{"compound": "bare TiN(100) surface", "system": "SiH2I2 adsorbed on a full inhibitor layer of butanethiol (bound by BuSH → C4H9S* + ½ H2; 5.6 per nm²), 1.78 nm² cell", "method": "rev-vdW-DF2//r²SCAN+rVV10", "remark": "not checked against measurements; the reference layer relaxed to a lower form", "adsorption energy for molecular (undissociated) adsorption, negative if favourable [eV]": -0.26}
{"compound": "clean Cu(111) surface", "system": "reaction [C5HF6O2]* + HfCl4 → Cl* + [C5HF6O2]HfCl3* at a full inhibitor layer of hexafluoroacetylacetone (enol) (bound by Hhfac → C5HO2F6* + ½ H2; 2.7 per nm²), 1.48 nm² cell", "method": "r²SCAN+rVV10", "remark": "not checked against measurements; a product has no bond to the surface, and might desorb", "reaction energy with the products still adsorbed, referenced to the separated reactants [eV]": -1.41}
{"compound": "SiHOC(CH₃)(CHC(CH₃)(O))(a) fragmentation to acac(a) + SiH(a) on (011)-oriented IrSi with a terminating layer of Si (axes chosen so that b < a < c)", "system": "acac: acetylacetonate", "method": "RPBE//rev-vdW-DF2", "remark": "not checked against measurements", "reaction energy for separately adsorbed reactants and products [eV]": 0.86}
{"compound": "V_N near the SiO₂/Si₃N₄ interface", "system": "5.0 Å into the amorphous Si3N4 from interface 2, at a site bonded to 3 Si", "method": "HSE06", "remark": "one site in one model; shallow levels aren't counted", "lowest-formation-energy charge state with the Fermi level at the valence band edge of amorphous Si₃N₄ [e]": 1, "stable charge state with the Fermi level at the conduction band minimum of a-Si₃N₄ [e]": -2}
{"compound": "elementary step SiCl₃I* → SiCl₂I* + Cl* over the silicon-terminated (021) facet of C49-phase TiSi₂ (axis convention a < c < b)", "method": "harmonic transition-state theory on RPBE//rev-vdW-DF2", "log10 of the reactive sticking coefficient at 300 °C": -14.5}
{"compound": "ZrO₂:La (tetragonal P42/nmc, 12.5 cat.% La, compensating V_O at 3.12% of O sites, dopants sequentially filling adjacent cation planes ⊥ polar-phase c axis)", "system": "stress-free, Zr28La4O62 cell", "method": "r²SCAN+rVV10", "remark": "this method missed its lab check; the tetragonal cell is distorted, and is tetragonal only on average", "mean static k value at fixed strain": 33.9, "minimum principal static dielectric constant (clamped, constant strain)": 30.1, "median principal value of the static relative permittivity tensor, constant strain": 35.5, "ε_max^S (static, largest principal value)": 36.0}
{"compound": "polar orthorhombic HfO₂ (space group 29) with cation-site Ca at 6.25% and compensating O vacancies on 3.12% of the O sublattice", "system": "(001) film at +2% biaxial strain, one quasi-random Hf30Ca2O62 cell, single domain, axis 1 the long one and 3 along the polarization as counted from fluorite", "method": "LDA", "remark": "not checked against measurements", "33 component of the piezoelectric stress tensor e [C/m2]": -1.76, "31 component of the piezoelectric stress tensor e [C/m2]": -1.84, "32 component of the piezoelectric stress tensor e [C/m2]": -1.55, "15 component of the piezoelectric stress tensor e [C/m2]": -0.39, "24 component of the piezoelectric stress tensor e [C/m2]": 0.44}
{"compound": "reaction Ni(dmap)2(g) + 2 SiH3Cl(g) → NiSi2(s) + CH3N(CH3)CH2C(CH3)O(g) + CH3CHCH2(g) + CH3NCH2(g) + 2 H2(g) + 2 HCl(g) + H2O(g)", "system": "dmap: 1-dimethylamino-2-propoxide", "method": "CCSD(T) with measured sublimation enthalpies and rev-vdW-DF2's formation energy of the solid", "enthalpy of reaction at 298 K [eV]": 1.69}
{"compound": "180° domain wall on the (11-20) plane in wurtzite Al₀.₈₃₃Gd₀.₁₆₇N", "system": "the armchair inversion boundary, one random arrangement of 240 sites", "method": "PBEsol on r²SCAN+rVV10 geometries", "remark": "not checked against measurements", "areal energy density of the domain wall [mJ/m²]": 238}
{"compound": "nonpolar orthorhombic Pbcn polymorph of HfO₂ in which Gd occupies 6.25% and Sc occupies 6.25% of the metal sites while vacancies on 3.12% of the O sites maintain electroneutrality", "system": "stress-free, one quasi-random Hf28Gd2Sc2O62 cell", "method": "PBEsol", "remark": "not checked against measurements", "minimum pseudocubic lattice parameter [angstrom]": 4.987, "second-longest pseudocubic lattice parameter [angstrom]": 5.201, "max(apc, bpc, cpc) [angstrom]": 5.631}
{"compound": "α-cristobalite SiO2(101) with 4.9 single silanols per nm²", "system": "Al atom (in CH3Al; bonded to C, and to 2 O of the surface) of the adsorbed product of the step O-AlMe2* + H → O-AlMe* + CH4 (earlier: AlMe3 monomer binds at O-H and loses Me as CH4), coverage 0.61 per nm²", "method": "HSE06 ΔSCF on r²SCAN+rVV10 geometries", "remark": "its lab check passed, but had no case like this; its calibration, in a metal, may not carry over; the product may have lower forms", "Al 2p3/2 core ionization energy (relative to the vacuum level of the surface with no adsorbate, calibrated using one experimental peak) [eV]": 79.47}
{"compound": "P21/c ZrO₂ with 6.25% of the cations replaced by Dy, charge-balanced by O vacancies at 1.56% site concentration", "system": "stress-free, one quasi-random Zr30Dy2O63 cell", "method": "HSE06", "mean static k value at fixed strain": 19.0, "minimum principal static dielectric constant (clamped, constant strain)": 16.5, "median principal value of the static relative permittivity tensor, constant strain": 19.5, "ε_max^S (static, largest principal value)": 21.1}
{"compound": "N on O's site with added H near the interface of amorphous Al2O3 on bixbyite In2O3(001)", "system": "7.2 Å into the bixbyite In2O3 from interface 1", "method": "HISS", "remark": "one site in one model; a metastable level in HSE06; the passivant doesn't stay bonded at the defect; the same calculation in HSE06 missed its lab check", "+3/+2 thermodynamic transition level with respect to the VBM of bixbyite In₂O₃ [eV]": 2.15, "+2/+1 thermodynamic transition level with respect to the VBM of bixbyite In₂O₃ [eV]": 1.56, "+1/0 thermodynamic transition level with respect to the VBM of bixbyite In₂O₃ [eV]": 1.46}
{"compound": "cubic rocksalt (B1) Al₀.₇₅Sc₀.₂₅N doped with titanium on 18.8% of the cation sites, charge-balanced by vacancies on 6.25% of the cation sites", "system": "stress-free, one quasi-random Al24Sc12Ti9N48 cell", "method": "r2SCAN", "remark": "the same calculation in r2SCAN+rVV10 missed its lab check", "total energy relative to the wurtzite structure [meV per formula unit]": 16.0}
{"compound": "hafnium silicate", "space_group": "I4₁/amd, No. 141", "system": "hafnium vacancy (V_{Hf}), charge -3, spin 1/2, about Cs symmetry, nucleus: Si with 4 O at 1.60 to 1.69 Å, 1.69 Å from the atom with the most spin", "method": "DD-PBE0 on HSE06 geometries", "remark": "this charge is never the stable one; the isotropic part lacks core polarization", "²⁹Si Fermi contact term [MHz]": 33.1, "A_dip(²⁹Si) (A∥ = A_iso + 2A_dip) [MHz]": -0.98}
{"compound": "substitutional Nb at a site 2.1 Å below the Mo(110) surface", "method": "rev-vdW-DF2", "remark": "this method missed its lab check on pure metals", "energy to replace one molybdenum atom with niobium using the elemental solids as reservoirs [eV]": -0.37, "seg. energy (ref. like site at depth 4.4 Å, negative favors this site) [eV]": 0.02}
{"compound": "O vacancy in a TiN(111)/orthorhombic Hf₀.₅Zr₀.₅O₂/TiN(111) stack with 5.6 extra O atoms per nm²", "system": "3.8 Å from the electrode's outer plane at interface 2, in the orthorhombic Hf0.5Zr0.5O2, at a site bonded to 1 Hf + 2 Zr, 6.3×10¹³ per cm²", "method": "r2SCAN", "remark": "one site in one model; the oxide holds a little charge at the Fermi level; only its sign was checked against measurements", "ΔΦB,n (> 0 when the effective work function increases) [eV]": 0.02}
{"compound": "gas-phase reaction ZnCl(OSiMe3) → ZnCl + OSiMe3", "method": "ωB97M(2)//PBE0-D3(BJ)", "remark": "not checked against measurements", "BDE_298 [kJ/mol]": 431.8}
{"compound": "attack of aqueous HF, accompanied by HCl, that breaks the Si–Si bond of the Si cluster model Si(SiH₃)(OH)₂-SiH₃", "system": "3 further explicit waters, etchant at 1 mol/L, its parts already together, associative path", "method": "ωB97M-V/C-PCM//B3LYP-D4", "remark": "this method missed its lab check", "ΔG of the reactant complex vs. separated reactants (25 °C) [kJ/mol]": 18.6, "ΔG_TS1 referenced to the separate reactants (Si–F bond making and H transfer, T = 25 °C) [kJ/mol]": 72.1, "G_rel of the intermediate (adduct, 25 °C, separated reactants as reference) [kJ/mol]": 71.0, "ΔG‡ of TS2 for Si–Si scission with 2 H transfers at 25 °C, measured from the separated reactants [kJ/mol]": 102.1, "ΔG of the product complex vs. separated reactants (25 °C) [kJ/mol]": -116.7}
{"compound": "amorphous ZrO2", "system": "reaction Zr-O + H2 → Zr-H + H-O of one molecule with one Zr-O bond, at one 2.13 Å bond picked as typical, with the attacked Zr bonded to 6 O, and the leaving O to 3 Zr at angles of 110° and 143° to the bond", "method": "r²SCAN+rVV10", "remark": "this method missed its lab check on reaction energies; a learned potential made the glass; other bonds change too; the search is unsure in glasses with a metal; the attacked bond doesn't fully break", "ΔE_rxn (vs. free molecule + empty glass, negative = favourable) [eV]": 1.54}
{"compound": "gaseous SiHFClI⁺", "system": "doublet, cation of: chlorofluoroiodosilane", "method": "ωB97X-D3(BJ)", "ZPE [eV]": 0.392, "harmonic wavenumber of the lowest-frequency vibration [cm-1]": 71, "maximum harmonic wavenumber ν̃_max [cm-1]": 2383}
{"compound": "AlN(10-10), with one F on each top Al and one H on each top N", "system": "band of the antisymmetric Al-N stretch of NH bonded to three Al (mixed with the skeletal bend at NH bonded to three Al; skeletal bend at Al bonded to F and three N; 7 modes per cell), 0.9 nm² cell", "method": "r²SCAN+rVV10", "average length of the bonds undergoing the stretching vibration [angstrom]": 1.887, "Cartesian IFC between the bonded atoms in the bond direction [eV/Å²]": 9.6, "proportion of the band due to the named motion [%]": 57}
{"compound": "LiF(100)", "system": "reaction Li* + F* + C2H6(g) → Li(C2H5)* + HF(g) at a top Li atom (originally bonded to 5 F), 1.18 nm² cell", "method": "RPBE//r²SCAN+rVV10", "remark": "not checked against measurements", "reaction energy for uptake of the ligand [eV]": 3.96}
{"compound": "Be-Sn co-doped wurtzite GaN with 25% Be and 25% Sn on the cation sites", "system": "stress-free, one quasi-random Ga24Be12Sn12N48 cell, single domain", "method": "r2SCAN", "remark": "not checked against measurements", "elastic constant C11 [GPa]": 308, "elastic constant C12 [GPa]": 109, "elastic constant C13 [GPa]": 96, "elastic constant C33 [GPa]": 329, "elastic constant C44 [GPa]": 89}